Relaxed structures from a DFT study of an O vacancy near the interface of amorphous SiO2 on β-Ga2O3(-201)

They can include metastable forms and reference structures, such as a clean host or a free molecule. Learned potentials proposed many of the starting structures, and made any amorphous part.

A reaction's end (Ga60H2O155Si33), relaxed in r2SCAN:
250
Lattice="10.5862 0 0 0.3246 10.5813 0 0 0 27.0751" pbc="T T T"
Ga 8.013 0.578 0.374
Ga 4.107 6.839 0.388
Ga 10.293 2.883 0.623
Ga 1.786 4.761 0.681
O 9.792 1.108 0.841
O 3.534 5.154 0.891
O 5.851 7.167 0.927
O 8.076 9.381 0.897
O 1.445 3.037 1.137
O 8.999 6.551 1.076
O 2.056 0.347 1.234
Ga 6.402 8.836 1.32
O 10.782 8.884 1.263
O 6.963 1.634 1.401
O 3.039 8.007 1.414
O 4.136 2.371 1.468
O 6.329 4.469 1.453
O 5.147 10.103 1.486
O 9.099 3.86 1.554
O 0.856 5.982 1.669
Ga 4.594 4.073 2.217
Ga 0.178 0.077 2.274
Ga 5.339 1.2 2.316
Ga 7.476 3.225 2.285
Ga 6.628 6.093 2.328
Ga 9.066 8.439 2.261
Ga 2.499 2.087 2.407
Ga 1.477 7.547 2.446
Ga 3.548 9.607 2.413
Ga 9.729 5.447 2.531
O 7.245 7.984 2.98
O 0.821 1.511 3.321
O 1.736 9.312 3.331
O 9.556 10.04 3.255
O 3.523 0.727 3.447
O 5.818 2.858 3.437
O 3.025 3.65 3.417
O 8.001 5.305 3.444
O 5.121 5.663 3.385
O 10.099 7.281 3.41
O 6.393 0.084 3.612
O 8.563 2.269 3.636
O 0.166 4.367 3.72
O 4.578 8.534 3.66
O 2.35 6.519 3.776
Ga 8.062 0.593 4.143
Ga 10.259 2.67 4.187
Ga 1.881 4.8 4.213
Ga 4.078 6.866 4.232
Ga 6.241 9.026 4.246
Ga 5.645 3.062 5.241
Ga 1.586 9.416 5.213
Ga 3.464 0.913 5.29
Ga 7.829 5.21 5.282
Ga 9.982 7.311 5.272
O 7.331 3.539 5.847
O 1.076 7.761 5.841
O 3.261 9.82 5.844
O 5.143 1.391 5.857
O 9.517 5.64 5.885
O 0.101 0.032 5.988
O 7.939 0.701 6.021
O 4.487 4.24 6.041
O 6.636 6.413 5.99
O 8.77 8.504 5.958
O 2.3 2.118 6.05
O 10.139 2.796 6.054
O 1.719 4.896 6.074
O 3.896 7.02 6.076
O 6.063 9.155 6.066
Ga 8.36 2.44 7.043
Ga 5.111 5.781 7.046
Ga 2.132 6.653 7.033
Ga 9.441 10.027 7.002
Ga 6.15 0.34 7.096
Ga 0.749 1.541 7.064
Ga 2.945 3.639 7.062
Ga 10.563 4.527 7.089
Ga 7.252 7.917 7.077
Ga 4.285 8.783 7.102
O 3.329 5.391 8.043
O 7.678 9.661 8.048
O 9.561 1.199 8.06
O 6.836 1.853 8.128
O 1.156 3.292 8.127
O 9.002 3.935 8.133
O 0.616 6.062 8.126
O 5.495 7.535 8.065
O 2.745 8.153 8.114
O 4.911 10.338 8.098
O 10.477 8.937 8.198
O 1.761 0.467 8.305
O 3.966 2.6 8.336
O 6.144 4.716 8.273
O 8.312 6.812 8.252
Ga 10.002 7.271 8.786
Ga 1.574 9.369 8.828
Ga 5.657 3.045 8.892
Ga 7.829 5.142 8.851
Ga 3.438 0.931 8.954
Ga 9.441 1.288 9.905
Ga 3.186 5.474 9.853
Ga 5.288 7.68 9.926
Ga 7.508 9.788 9.916
Ga 1.002 3.409 10.001
O 4.85 5.964 10.426
O 7.026 8.069 10.352
O 9.241 10.193 10.357
O 0.507 1.74 10.553
O 2.683 3.862 10.573
O 9.893 7.314 10.638
O 5.7 3.198 10.741
O 7.71 5.196 10.718
O 4.211 8.931 10.655
O 1.377 9.324 10.658
O 6.044 0.325 10.772
O 3.23 1.153 10.768
O 10.375 4.555 10.832
O 2.181 6.571 10.982
O 8.408 2.228 11.198
Ga 7.992 7.03 11.563
Ga 10.287 9.15 11.6
Ga 5.864 4.888 11.691
Ga 0.389 6.162 11.724
Ga 2.729 8.442 11.77
Ga 1.554 0.761 11.929
Ga 6.527 1.802 11.886
Ga 8.846 4.066 11.898
Ga 4.749 10.435 11.944
Ga 3.647 2.752 11.953
O 8.684 8.633 12.411
O 10.457 0.148 12.614
O 6.406 6.441 12.583
O 4.881 1.579 12.746
O 4.272 4.41 12.692
Ga 3.03 5.725 12.732
O 3.004 10.068 12.683
O 9.088 5.975 12.838
O 0.831 7.875 12.832
O 2.024 2.344 12.92
Ga 9.196 1.377 12.954
O 7.178 3.683 12.97
O 1.34 5.152 13.011
O 3.679 7.357 13.016
O 5.734 9.318 13.16
O 7.544 0.703 13.281
O 9.793 3.067 13.302
Ga 7.509 9.478 13.51
Ga 0.931 3.531 13.811
Ga 5.424 7.564 13.757
Si 8.519 6.601 14.337
O 7.4 7.8 14.474
Si 0.7 7.891 14.483
Si 7.154 3.882 14.638
O 9.81 7.379 14.902
O 0.976 9.409 14.95
H 5.764 4.067 14.991
O 8.015 5.221 15.039
O 1.647 6.803 15.213
O 7.679 2.534 15.39
O 4.847 7.168 15.428
O 0.807 4.192 15.48
O 9.292 0.441 15.599
H 4.55 4.906 16.013
Si 0.528 10.489 16.06
O 1.161 1.217 16.207
Si 1.15 5.584 16.204
Si 8.104 1.303 16.351
O 3.135 2.985 16.625
O 6.882 0.342 16.831
Si 4.87 7.968 16.787
O 3.898 9.298 16.821
Si 3.676 4.445 17.068
O 10.503 6.067 17.136
O 6.401 8.458 17.129
O 2.373 5.383 17.229
Si 2.052 2.018 17.329
O 0.511 9.681 17.44
O 8.796 1.902 17.668
Si 6.754 9.796 17.957
O 2.99 1.006 18.134
O 4.293 7.127 18.061
O 7.939 4.308 18.337
Si 3.794 10.073 18.251
O 1.155 2.797 18.424
O 4.429 4.54 18.519
Si 10.449 6.351 18.722
O 5.358 10.136 18.768
Si 8.311 2.83 18.887
Si 0.979 9.218 18.917
O 7.998 9.569 18.98
Si 4.756 6.02 19.131
O 8.907 6.612 19.13
O 0.711 7.65 19.129
O 2.575 9.418 19.134
O 6.339 6.261 19.262
Si 7.747 5.538 19.39
O 0.424 5.083 19.539
O 6.973 2.217 19.573
Si 0.482 3.486 19.727
O 9.575 2.877 19.892
O 10.535 10.071 19.864
Si 8.968 9.804 20.265
O 4.072 6.189 20.581
O 7.835 4.882 20.857
Si 6.825 1.532 21.044
O 8.015 0.448 21.104
O 1.251 3.234 21.106
O 5.358 0.864 21.213
O 9.044 8.556 21.302
O 3.198 10.284 21.722
Si 4.021 0.831 22.122
O 3.392 2.304 22.13
Si 4.255 5.672 22.109
O 7.109 2.662 22.165
Si 7.128 4.28 22.173
O 5.584 4.753 22.236
Si 2.222 3.379 22.377
O 2.929 4.824 22.51
O 0.819 8.755 22.579
Si 9.751 8.603 22.761
Si 2.084 9.767 22.84
O 4.439 6.937 23.09
O 1.092 0.564 23.331
O 8.064 4.809 23.372
O 9.255 7.257 23.529
O 9.178 9.933 23.511
O 4.495 0.533 23.641
O 1.361 3.086 23.746
O 3.019 9.223 24.04
Si 8.196 6.195 24.193
Si 0.799 1.716 24.398
O 6.701 6.733 24.356
Si 5.185 7.246 24.509
O 9.797 1.595 24.7
Si 4.344 9.963 24.652
O 5.461 8.832 24.788
Si 8.923 0.204 24.877
O 7.609 0.649 25.673
O 8.699 5.814 25.662
O 4.245 6.69 25.678
O 1.497 1.444 25.856
O 9.944 9.711 25.901
O 3.69 0.05 26.092
O 0.242 7.232 26.295
O 1.819 9.376 26.351
Si 2.198 0.215 26.67
O 0.15 4.634 26.697
Si 0.381 8.781 26.684
Si 9.81 6.042 26.779

A reaction's end (Ga60H2O155Si33), relaxed in HSE06:
250
Lattice="10.5862 0 0 0.3246 10.5813 0 0 0 27.0751" pbc="T T T"
Ga 4.109 6.841 0.285
Ga 7.996 0.607 0.37
Ga 10.257 2.911 0.671
Ga 1.753 4.778 0.701
O 9.777 1.129 0.848
O 3.505 5.181 0.833
O 5.818 7.19 0.913
O 8.044 9.415 0.908
O 1.426 3.039 1.113
O 8.972 6.559 1.067
O 2.082 0.336 1.206
Ga 6.375 8.851 1.336
O 10.768 8.902 1.275
O 6.94 1.653 1.411
O 3.04 8.009 1.377
O 4.116 2.394 1.492
O 6.287 4.489 1.479
O 5.138 10.124 1.541
O 9.062 3.88 1.596
O 0.828 5.993 1.701
Ga 4.55 4.104 2.222
Ga 0.142 0.09 2.284
Ga 5.318 1.228 2.345
Ga 7.433 3.245 2.311
Ga 6.569 6.119 2.344
Ga 9.029 8.472 2.282
Ga 2.472 2.107 2.407
Ga 1.492 7.559 2.426
Ga 3.521 9.623 2.417
Ga 9.681 5.482 2.557
O 7.19 8.018 2.982
O 0.777 1.54 3.305
O 1.703 9.323 3.332
O 9.519 10.067 3.267
O 2.964 3.7 3.392
O 5.062 5.695 3.39
O 10.021 7.297 3.43
O 3.47 0.757 3.467
O 5.778 2.882 3.467
O 7.941 5.337 3.465
O 6.362 0.112 3.647
O 8.527 2.283 3.662
O 10.711 4.388 3.742
O 4.529 8.55 3.681
O 2.313 6.547 3.795
Ga 8.028 0.613 4.182
Ga 10.219 2.693 4.208
Ga 1.834 4.832 4.242
Ga 4.035 6.887 4.273
Ga 6.182 9.061 4.266
Ga 1.531 9.422 5.232
Ga 3.401 0.936 5.312
Ga 5.587 3.077 5.276
Ga 7.762 5.226 5.306
Ga 9.922 7.324 5.297
O 3.205 9.839 5.849
O 5.083 1.405 5.878
O 7.274 3.553 5.872
O 9.451 5.651 5.897
O 1.016 7.772 5.856
O 0.042 0.033 6.026
O 6.571 6.413 6.039
O 8.715 8.509 6.013
O 7.883 0.714 6.058
O 2.248 2.138 6.095
O 10.084 2.809 6.08
O 4.431 4.251 6.091
O 1.671 4.916 6.104
O 3.839 7.029 6.113
O 6.007 9.163 6.088
Ga 9.374 10.04 7.048
Ga 6.081 0.361 7.132
Ga 0.681 1.56 7.089
Ga 8.287 2.459 7.085
Ga 2.882 3.671 7.118
Ga 10.493 4.547 7.113
Ga 5.041 5.79 7.106
Ga 2.067 6.669 7.088
Ga 7.184 7.924 7.112
Ga 4.218 8.801 7.126
O 9.476 1.224 8.103
O 3.259 5.417 8.122
O 0.518 6.087 8.127
O 5.429 7.551 8.1
O 2.661 8.206 8.107
O 7.593 9.681 8.092
O 4.833 10.361 8.111
O 6.755 1.882 8.169
O 1.085 3.318 8.159
O 8.933 3.954 8.172
O 1.677 0.486 8.329
O 6.082 4.722 8.332
O 8.23 6.814 8.306
O 10.388 8.951 8.264
O 3.903 2.618 8.382
Ga 9.919 7.277 8.841
Ga 7.758 5.147 8.921
Ga 1.49 9.39 8.864
Ga 3.355 0.949 8.962
Ga 5.581 3.065 8.973
Ga 9.321 1.342 9.95
Ga 0.934 3.424 10.031
Ga 3.116 5.527 9.972
Ga 5.258 7.662 9.963
Ga 7.409 9.819 9.962
O 6.976 8.089 10.411
O 9.129 10.252 10.42
O 4.803 5.964 10.48
O 0.388 1.777 10.583
O 2.608 3.884 10.608
O 9.799 7.293 10.696
O 4.169 8.915 10.673
O 1.288 9.408 10.701
O 5.969 0.373 10.833
O 3.121 1.143 10.774
O 5.6 3.236 10.828
O 7.648 5.188 10.799
O 2.02 6.771 10.77
O 10.35 4.578 10.936
O 8.297 2.302 11.303
Ga 7.949 7.033 11.627
Ga 10.198 9.171 11.626
Ga 0.489 6.19 11.687
Ga 2.684 8.375 11.735
Ga 5.717 4.91 11.824
Ga 1.463 0.701 11.9
Ga 4.643 10.451 11.927
Ga 6.394 1.855 12.005
Ga 3.51 2.798 11.993
Ga 8.781 4.142 11.985
O 8.619 8.647 12.461
O 10.356 0.177 12.643
O 6.33 6.482 12.627
O 2.918 10.007 12.673
O 4.715 1.583 12.766
O 4.162 4.41 12.835
O 1.898 2.309 12.909
O 0.636 7.841 12.856
Ga 9.101 1.411 12.972
O 1.387 5.159 13.013
O 8.887 5.913 12.982
O 3.62 7.294 13.006
O 5.676 9.371 13.15
O 6.81 3.665 13.238
O 7.453 0.748 13.366
O 9.656 3.115 13.376
Ga 7.446 9.515 13.528
Ga 3.066 5.688 13.566
Ga 0.828 3.537 13.738
Ga 5.35 7.65 13.711
Si 8.32 6.546 14.446
Si 0.487 7.845 14.491
O 7.354 7.866 14.524
H 4.71 0.893 14.87
Si 6.719 3.891 14.894
O 0.755 9.357 14.972
O 1.635 6.851 15.065
O 9.718 7.147 15.065
O 7.585 5.272 15.188
O 4.846 7.246 15.406
O 0.837 4.154 15.458
O 9.271 0.544 15.564
H 4.856 0.658 15.559
O 7.418 2.582 15.605
O 3.233 5.17 15.554
Si 1.591 5.472 15.941
Si 0.482 10.521 16.059
O 1.213 1.182 16.203
Si 4.39 4.103 16.224
O 3.344 2.851 16.341
Si 8.067 1.32 16.387
Si 4.875 8.022 16.775
O 3.912 9.343 16.849
O 6.918 0.314 16.923
Si 2.208 2.057 17.188
O 6.397 8.475 17.158
O 1.048 5.9 17.371
O 0.495 9.702 17.439
O 8.909 1.786 17.669
O 4.706 4.595 17.764
O 4.292 7.12 18.006
Si 6.773 9.775 18.025
O 3.109 1.092 18.093
O 8.099 4.173 18.2
O 1.383 2.969 18.262
Si 3.834 10.143 18.262
Si 0.267 6.276 18.738
O 9.231 6.412 18.716
Si 4.965 5.876 18.764
O 5.378 10.14 18.821
Si 8.484 2.758 18.861
O 6.551 6.184 18.858
Si 1.007 9.27 18.909
Si 7.965 5.489 19.129
O 2.585 9.547 19.128
O 7.996 9.5 19.057
O 0.818 7.7 19.202
O 7.141 2.197 19.581
Si 0.708 3.458 19.665
O 0.65 5.073 19.73
O 9.792 2.864 19.795
O 10.556 10.087 19.856
O 4.361 5.778 20.268
Si 9.017 9.776 20.29
O 7.969 4.977 20.664
O 1.474 3.032 20.999
O 8.136 0.434 21.137
Si 6.992 1.551 21.069
O 5.54 0.88 21.296
O 9.124 8.534 21.323
O 3.364 10.258 21.727
Si 4.439 5.547 21.892
Si 7.356 4.344 22.029
O 7.388 2.727 22.096
Si 4.178 0.798 22.167
O 3.578 2.274 22.166
O 5.789 4.701 22.152
Si 2.374 3.315 22.303
O 3.074 4.769 22.308
O 0.914 8.777 22.532
Si 9.856 8.643 22.772
Si 2.194 9.766 22.805
O 4.547 6.841 22.872
O 8.309 4.907 23.193
O 1.219 0.577 23.263
O 9.316 9.989 23.508
O 9.353 7.334 23.582
O 4.574 0.501 23.704
O 1.491 3.081 23.67
O 3.076 9.177 24.018
Si 8.293 6.219 24.135
O 6.753 6.632 24.219
Si 5.237 7.158 24.342
Si 0.961 1.709 24.362
O 5.54 8.74 24.608
Si 4.419 9.87 24.637
O 9.974 1.586 24.73
Si 9.025 0.246 24.889
O 7.71 0.749 25.646
O 8.713 5.822 25.625
O 4.309 6.665 25.556
O 1.728 1.412 25.773
O 9.92 9.706 25.931
O 4.1 10.423 26.125
O 0.235 7.237 26.322
O 1.798 9.378 26.322
Si 2.278 0.157 26.655
O 10.7 4.645 26.728
Si 0.372 8.787 26.703
Si 9.786 6.053 26.785

A reaction's end (Ga60H2O155Si33), relaxed in HSE06:
250
Lattice="10.5862 0 0 0.3246 10.5813 0 0 0 27.0751" pbc="T T T"
Ga 4.115 6.88 0.333
Ga 8.018 0.604 0.404
Ga 10.289 2.896 0.659
Ga 1.772 4.787 0.67
O 3.53 5.189 0.805
O 9.8 1.118 0.856
O 5.849 7.194 0.916
O 8.076 9.404 0.91
O 1.459 3.045 1.094
O 8.967 6.522 1.056
O 2.087 0.307 1.238
Ga 6.404 8.855 1.34
O 10.762 8.885 1.27
O 6.965 1.656 1.426
O 3.067 8.016 1.428
O 4.144 2.395 1.479
O 6.323 4.486 1.459
O 5.161 10.126 1.527
O 9.1 3.864 1.59
O 0.858 6 1.677
Ga 4.583 4.109 2.198
Ga 0.185 0.086 2.287
Ga 5.34 1.23 2.343
Ga 7.466 3.25 2.311
Ga 6.62 6.113 2.321
Ga 9.059 8.482 2.295
Ga 2.503 2.119 2.399
Ga 1.501 7.558 2.441
Ga 3.556 9.625 2.438
Ga 9.723 5.474 2.532
O 7.235 8.017 2.984
O 0.82 1.55 3.292
O 1.732 9.326 3.339
O 9.557 10.073 3.266
O 3.006 3.705 3.375
O 7.986 5.333 3.448
O 5.102 5.699 3.362
O 10.076 7.299 3.414
O 3.518 0.765 3.461
O 5.814 2.889 3.457
O 6.401 0.11 3.635
O 8.567 2.291 3.657
O 0.171 4.395 3.723
O 4.578 8.555 3.686
O 2.353 6.546 3.79
Ga 8.065 0.622 4.168
Ga 10.263 2.7 4.19
Ga 1.88 4.83 4.232
Ga 4.079 6.886 4.255
Ga 6.234 9.059 4.264
Ga 1.604 9.425 5.233
Ga 3.475 0.943 5.307
Ga 5.652 3.088 5.266
Ga 7.831 5.236 5.29
Ga 9.996 7.327 5.285
O 1.088 7.775 5.85
O 3.28 9.846 5.841
O 5.158 1.412 5.867
O 7.342 3.563 5.853
O 9.522 5.656 5.878
O 0.122 0.048 6.004
O 7.953 0.724 6.042
O 6.646 6.428 6.02
O 8.792 8.522 5.987
O 2.326 2.152 6.076
O 10.161 2.819 6.059
O 4.501 4.262 6.079
O 1.743 4.919 6.093
O 3.912 7.033 6.098
O 6.08 9.173 6.083
Ga 9.459 10.05 7.017
Ga 6.159 0.374 7.124
Ga 0.769 1.569 7.066
Ga 8.366 2.47 7.056
Ga 2.96 3.678 7.112
Ga 10.575 4.553 7.094
Ga 5.115 5.803 7.089
Ga 2.15 6.674 7.078
Ga 7.266 7.938 7.092
Ga 4.3 8.812 7.116
O 9.573 1.23 8.058
O 6.84 1.895 8.147
O 1.174 3.325 8.147
O 9.017 3.963 8.135
O 3.341 5.424 8.114
O 0.601 6.093 8.103
O 5.514 7.562 8.087
O 2.749 8.213 8.091
O 7.685 9.695 8.069
O 4.916 10.371 8.104
O 10.487 8.971 8.233
O 1.773 0.504 8.313
O 6.167 4.738 8.3
O 8.327 6.84 8.273
O 3.989 2.623 8.369
Ga 10.019 7.298 8.808
Ga 1.588 9.406 8.845
Ga 5.667 3.083 8.944
Ga 7.849 5.169 8.866
Ga 3.447 0.959 8.971
Ga 9.46 1.332 9.889
Ga 5.357 7.68 9.95
Ga 7.522 9.827 9.936
Ga 1.058 3.428 10.022
Ga 3.211 5.538 9.97
O 7.08 8.103 10.391
O 9.246 10.25 10.386
O 4.907 5.978 10.46
O 0.509 1.779 10.57
O 2.733 3.886 10.609
O 7.767 5.226 10.73
O 2.115 6.79 10.739
O 9.927 7.331 10.66
O 4.281 8.926 10.682
O 1.416 9.436 10.677
O 6.058 0.363 10.796
O 3.234 1.154 10.787
O 5.705 3.253 10.799
O 10.47 4.588 10.902
O 8.41 2.28 11.174
Ga 8.082 7.046 11.572
Ga 10.323 9.181 11.586
Ga 0.588 6.2 11.675
Ga 2.79 8.374 11.734
Ga 5.828 4.931 11.78
Ga 1.589 0.708 11.9
Ga 6.515 1.843 11.919
Ga 8.863 4.138 11.904
Ga 3.634 2.815 12.021
Ga 4.76 10.453 11.952
O 8.749 8.654 12.442
O 10.478 0.172 12.622
O 6.487 6.465 12.607
O 3.036 10.01 12.681
Ga 9.208 1.412 12.821
O 4.865 1.6 12.762
O 0.829 7.903 12.819
O 2.021 2.324 12.934
O 4.313 4.424 12.863
O 9.114 5.984 12.877
O 7.18 3.698 13.032
O 1.556 5.179 12.966
O 3.765 7.278 12.973
O 5.796 9.368 13.188
O 7.578 0.747 13.271
O 9.773 3.091 13.256
Ga 7.578 9.515 13.513
Ga 3.205 5.7 13.62
Ga 0.901 3.583 13.661
Ga 5.499 7.618 13.704
Si 8.561 6.589 14.36
Si 0.679 7.923 14.448
O 7.489 7.828 14.499
Si 7.175 3.906 14.688
O 1.781 6.881 15.044
O 9.897 7.26 14.996
O 0.876 9.43 14.982
H 5.807 4.196 15.085
O 8.052 5.226 15.091
O 0.604 4.319 15.301
O 4.862 7.143 15.357
O 7.624 2.534 15.469
O 9.096 0.288 15.712
O 3.085 5.04 15.738
Si 1.453 5.509 15.911
H 4.573 2.959 16.195
Si 10.889 10.321 16.198
Si 7.984 1.27 16.41
O 0.859 1.042 16.614
Si 4.808 7.972 16.702
O 3.835 9.296 16.729
Si 3.689 3.926 16.825
O 6.713 0.388 16.91
O 6.318 8.473 17.077
O 2.253 3.291 17.202
O 0.827 6.006 17.291
O 10.838 9.287 17.428
O 8.721 1.794 17.746
Si 1.735 1.864 17.712
O 3.096 1.055 17.971
O 4.167 7.138 17.958
Si 6.633 9.774 17.969
O 4.382 4.586 18.128
O 7.828 4.184 18.224
Si 3.713 10.069 18.156
Si 10.693 6.178 18.724
O 9.073 6.37 18.764
O 5.228 10.04 18.784
Si 8.159 2.761 18.894
Si 4.766 5.976 18.89
O 6.362 6.239 18.894
Si 0.843 9.084 18.923
O 2.408 9.514 18.979
O 7.86 9.499 18.997
O 0.968 2.187 19.082
Si 7.761 5.507 19.158
O 0.727 7.529 19.358
O 6.791 2.186 19.542
O 0.481 4.831 19.514
O 10.409 9.991 19.815
O 9.304 2.912 20.02
Si 0.277 3.312 20.015
Si 8.848 9.775 20.255
O 4.178 6.008 20.396
O 7.73 5.033 20.701
Si 6.749 1.549 21.042
O 7.929 0.455 21.056
O 5.298 0.887 21.294
O 8.929 8.568 21.333
O 0.857 3.304 21.5
O 3.135 10.275 21.671
O 3.22 2.324 21.911
Si 7.141 4.35 22.049
Si 4.264 5.623 21.982
Si 3.892 0.878 22.087
O 7.152 2.73 22.066
O 5.577 4.714 22.2
O 2.907 4.828 22.395
Si 2.15 3.403 22.451
O 0.743 8.814 22.527
Si 9.689 8.666 22.768
Si 2.017 9.801 22.802
O 4.425 6.903 22.949
O 8.099 4.906 23.214
O 1.077 0.627 23.283
O 9.169 10.017 23.513
O 9.229 7.333 23.564
O 4.232 0.686 23.66
O 1.552 3.08 23.938
O 2.93 9.229 24
Si 8.177 6.224 24.149
O 6.671 6.73 24.299
Si 5.167 7.295 24.359
O 5.456 8.902 24.425
Si 0.879 1.698 24.457
Si 4.277 9.966 24.567
O 9.875 1.625 24.761
Si 8.961 0.254 24.901
O 8.667 5.781 25.606
O 4.26 6.876 25.605
O 7.656 0.707 25.696
O 1.588 1.315 25.863
O 9.972 9.729 25.888
O 4.055 10.439 26.1
O 10.754 7.226 26.284
O 1.824 9.277 26.383
Si 2.246 0.09 26.693
O 10.7 4.638 26.708
Si 0.353 8.76 26.696
Si 9.752 6.023 26.756
